| compound | symmetry | case | theory | remark | solute-vacancy binding energy (positive if they attract) [eV] |
|---|---|---|---|---|---|
| Mo3Si | Pm-3n, #223 | zinc diffusion by exchange with a vacancy, on Mo's site, paired with a vacancy of Mo | PBEsol on r²SCAN geometries | not checked against measurements | 0.68 |
| Ni2Si | Pnma, #62 | beryllium diffusion by exchange with a vacancy, on Ni's site, paired with a vacancy of Ni, axes b < a < c | optB86b-vdW on r²SCAN geometries | not checked against measurements | 0.14 |
| Ru2Al3 | I4/mmm | Zr migration by the vacancy mechanism, starting from Zr on Ru's site and a vacancy of Ru, whose lowest pair has Zr moved to Al's site | r²SCAN | not checked against measurements; the host rearranges differently round the pair and the lone vacancy | 0.25 |
| CoSi2 | Fm-3m | Sb migration by the vacancy mechanism, on Si's site, paired with a vacancy of Si | optB86b-vdW on r²SCAN geometries | not checked against measurements | 0.36 |
| Ta2AlC | P6_3/mmc, #194 | rhodium diffusion by exchange with a vacancy, on Al's site, paired with a vacancy of Al | optB86b-vdW on r²SCAN geometries | not checked against measurements; the host rearranges differently round the pair and the lone vacancy | -0.10 |
| TiTaN2 | I4_1/amd, #141 | vacancy-assisted diffusion of substitutional beryllium on nitrogen sites, an ordered alloy | RPBE on r²SCAN geometries | not checked against measurements | 0.39 |
| ScAl | Pm-3m | Be migration by the vacancy mechanism, on Al's site, paired with a vacancy of Al | optB86b-vdW on r²SCAN geometries | not checked against measurements | -0.04 |
| NbB2 | P6/mmm | Ta migration by the vacancy mechanism, on Nb's site, paired with a vacancy of Nb | optB86b-vdW on r²SCAN geometries | not checked against measurements | 0.06 |
| HfN | Fm-3m, #225 | scandium diffusion by exchange with a vacancy, on Hf's site, paired with a vacancy of Hf | PBEsol on r²SCAN geometries | not checked against measurements | 0.00 |
| IrSi | Pnma, #62 | gallium diffusion by exchange with a vacancy, on Si's site, paired with a vacancy of Si, axes b < a < c | optB86b-vdW on r²SCAN geometries | not checked against measurements | 0.13 |
| AuAl2 | Fm-3m, #225 | calcium diffusion by exchange with a vacancy, on Al's site, paired with a vacancy of Al | r²SCAN | not checked against measurements; may not be converged with the cell's size | 0.75 |
| ZrC | Fm-3m, #225 | cobalt diffusion by exchange with a vacancy, on Zr's site, paired with a vacancy of Zr | optB86b-vdW on r²SCAN geometries | not checked against measurements | 2.33 |
| Ti2CN | I4_1/amd, #141 | vacancy-assisted diffusion of substitutional magnesium on titanium sites, an ordered alloy | RPBE on r²SCAN geometries | not checked against measurements | -0.06 |
| RhAl | Pm-3m | Co migration by the vacancy mechanism, on Al's site, paired with a vacancy of Al | optB86b-vdW on r²SCAN geometries | not checked against measurements | -0.15 |
| RhSi | Pnma | Y migration by the vacancy mechanism, on Rh's site, paired with a vacancy of Rh, axes b < a < c | r²SCAN | not checked against measurements; may not be converged with the cell's size; the host rearranges differently round the pair and the lone vacancy | 1.61 |
| MoP | P-6m2, #187 | silicon diffusion by exchange with a vacancy, on Mo's site, paired with a vacancy of Mo | r²SCAN | not checked against measurements; a structure wasn't relaxed in its final electronic state | 0.70 |
| TiSi2 | Cmcm, #63 | cobalt diffusion by exchange with a vacancy, on Ti's site, paired with a vacancy of Ti, axes a < c < b | r²SCAN | not checked against measurements | 0.35 |
| Ni2Al3 | P-3m1, #164 | chromium diffusion by exchange with a vacancy, on Al's site, paired with a vacancy of Al | optB86b-vdW on r²SCAN geometries | not checked against measurements | 0.06 |
| CuAl2 | I4/mcm, #140 | lanthanum diffusion by exchange with a vacancy, on Al's site, paired with a vacancy of Al | PBEsol on r²SCAN geometries | not checked against measurements | 1.72 |
| VN | P-6m2, #187 | osmium diffusion by exchange with a vacancy, on N's site, paired with a vacancy of N | RPBE on r²SCAN geometries | not checked against measurements; the host rearranges differently round the pair and the lone vacancy | 1.72 |
| Mo3Al | Pm-3n, #223 | silver diffusion by exchange with a vacancy, on Mo's site, paired with a vacancy of Mo | r²SCAN | not checked against measurements | 1.35 |
| RuAl | Pm-3m | Sb migration by the vacancy mechanism, on Al's site, paired with a vacancy of Al | PBEsol on r²SCAN geometries | not checked against measurements; a structure wasn't relaxed in its final electronic state; the vacancy wasn't relaxed in its final electronic state; in the lowest pair an atom of Ru has filled the Al vacancy and left its own site empty | 0.27 |
| HfB2 | P6/mmm, #191 | molybdenum diffusion by exchange with a vacancy, on Hf's site, paired with a vacancy of Hf | r²SCAN | not checked against measurements; may not be converged with the cell's size | 0.57 |
| Ti2N | P42/mnm | Ir migration by the vacancy mechanism, on Ti's site, paired with a vacancy of Ti | PBEsol on r²SCAN geometries | not checked against measurements | 0.57 |
| NiSi2 | Fm-3m, #225 | chromium diffusion by exchange with a vacancy, on Ni's site, paired with a vacancy of Ni | r²SCAN | not checked against measurements | 0.06 |
| NbN | P-6m2 | Pt migration by the vacancy mechanism, on Nb's site, paired with a vacancy of Nb | PBEsol on r²SCAN geometries | not checked against measurements | 0.96 |
| TaB2 | P6/mmm, #191 | germanium diffusion by exchange with a vacancy, on Ta's site, paired with a vacancy of Ta | PBEsol on r²SCAN geometries | not checked against measurements | 0.04 |
| WC | P-6m2, #187 | cadmium diffusion by exchange with a vacancy, on W's site, paired with a vacancy of W | optB86b-vdW on r²SCAN geometries | not checked against measurements | 1.00 |
| ZrSi2 | Cmcm, #63 | magnesium diffusion by exchange with a vacancy, on Si's site, paired with a vacancy of Si, axes c < a < b | optB86b-vdW on r²SCAN geometries | not checked against measurements | -0.13 |
| TaN | P-6m2, #187 | yttrium diffusion by exchange with a vacancy, on Ta's site, paired with a vacancy of Ta | optB86b-vdW on r²SCAN geometries | not checked against measurements | 0.82 |
| IrAl | Pm-3m, #221 | antimony diffusion by exchange with a vacancy, on Al's site, paired with a vacancy of Al | PBEsol on r²SCAN geometries | not checked against measurements; may not be converged with the cell's size | 0.69 |
| PtAl2 | Fm-3m, #225 | tantalum diffusion by exchange with a vacancy, on Al's site, paired with a vacancy of Al | r²SCAN | not checked against measurements | 0.15 |